First-principles data

Y₂NiGe in P2₁/m was studied in DFT-LDA, where its mean density of states in a window of roughly ±0.2 eV centred on E_F equals 0.518 states/eV per atom.
Within MACE-MPA-0 (machine-learned potential), FeRhPdZn in F-43m is found to have a formation energy per atom of -0.27 eV atom⁻¹.
Within GGA-PBEsol, the (001) surface of MgSi2O5 in Cmcm (19.2 Å film) is found to have a theoretical min. direct gap of 3.400 eV.
As at the S position (next to 1 In, 2 Mg and 1 Sc) in MgScInS₄ in Imma (1 in 16) was studied in PET-OMat-S (machine-learned potential), where its substitutional energy equals 2.59 eV.
Within r²SCAN, Tl2TaSBr5 in I4mm is found to have a m_e* of 1.10 m₀.
The (10-10) surface of Ti₃Co₂Cu₃ in P-62m (11.2 Å film) was studied in GGA-PBEsol, where its mean density of states in a window of roughly ±0.2 eV centred on E_F equals 0.892 states/eV per atom.
Within PET-OMAD-S (machine-learned potential), BaMgAu2Zn in I-4m2 is found to have a bulk modulus B of 57 GPa.
A neutral Se-on-S antisite (site 4 of 5) in Mg2Pb5S5Se2 in Cm (42-atom cell) was studied in r²SCAN, where its theoretical maximum gap around the Fermi energy equals 0.420 eV and its theoretical highest occupied to lowest unoccupied eigenvalue gap equals 0.420 eV.
Within GGA-PBEsol, the (010) surface of CsHS₂O₇ in P-1 (7.6 Å film) is found to have a surface energy γ of 0.07 J/m^2.
Ag at the Al position in Ti₃Al in P6₃/mmc (1 in 6) was studied in LAK (remark: doubtful: it includes the strain energy of another functional's geometry), where its substitutional energy equals 2.27 eV.
Within r2SCAN+rVV10, the (101) surface of W₃MoCr₂ in P4/mmm (8.7 Å film) is found to have a mean density of states in a window of roughly ±0.2 eV centred on E_F of 0.891 states/eV per atom.
Within PET-OMat-S (machine-learned potential), Ti substituting for Zr in Zr2AgSe4 in I41/amd (1 in 8) is found to have a substitutional energy of 0.65 eV.
Pt₂Co₃Ni₂Al₇ in P2/m was studied in r2SCAN+SOC, where its magnetic moment per atom equals 0.25 μB per atom.
Within HISS, Sc₄InC₂S in P-6m2 is found to have a theoretical energy band gap of 0.00 eV.
Within GGA-PBEsol, KLaZrSnO₆ in I-4 (remark: doubtful: the cell and its end members may not have kept one structure) is found to have an enthalpy of mixing ΔH_mix from the I-42m end members KLaSn₂O₆ and KLaZr₂O₆ of -15.51 meV per atom.
Within r²SCAN, Pt4NiAu in P4/mmm (remark: doubtful) is found to have a magnetic moment per atom of 0.35 μB per atom.
Within GGA-PBEsol, a neutral Ge vacancy in Nb₂Mn₃Ge in R-3m (24-atom cell) is found to have a mean density of states in a window of roughly ±0.4 eV centred on E_F of 1.155 states/eV per atom, a spin polarisation near the Fermi level of 28.21 % and a largest on-site spin moment of 1.189 μB.
A neutral Br vacancy (site 2 of 3) in MoBr₄ in C2/m (30-atom cell) was studied in PBEsol+DMFT, where its maximum PM-phase persistent d-shell moment equals 0.969 μB and its highest instantaneous on-site magnetic moment of the d electrons equals 1.930 μB.
Hf substituting for Y in Mg3Y3CuSi2 in P-62m (1 in 9) was studied in BEEF-vdW, where its mean density of states in a window of roughly ±0.4 eV centred on E_F equals 0.438 states/eV per atom.
P at the Si position (site 6 of 9) in Sn₂Si₉C in P3m1 (1 in 27) was studied in HSEsol, where its mean density of states in a window of roughly ±0.4 eV centred on E_F equals 0.177 states/eV per atom.
Au6Sn2Bi in C2/c was studied in r2SCAN+rVV10, where its mean density of states in a window of roughly ±0.4 eV centred on E_F equals 0.354 states/eV per atom.
The (010) surface of Fe₂P₂O₇ in P2₁/c (14.7 Å film) was studied in r2SCAN+rVV10, where its conduction band minimum below the vacuum level equals 3.53 eV.
A neutral Ta vacancy in ZrTaIr₆ in P4/mmm (32-atom cell) was studied in r²SCAN, where its mean density of states in a window of roughly ±0.4 eV centred on E_F equals 0.711 states/eV per atom.
Within r²SCAN, Zn₃CoTe₄O₁₂ in P-1 is found to have a G_H of 47.99 GPa, an E_VRH of 121.8 GPa, a largest on-site spin moment of 2.622 μB, an enthalpy of mixing ΔH_mix from the Pnma end members CoTeO₃ and ZnTeO₃ of 0.105 meV per atom, a VRH Poisson's ratio of 0.269 and a longitudinal sound speed in the polycrystalline material of 4.824 km s⁻¹.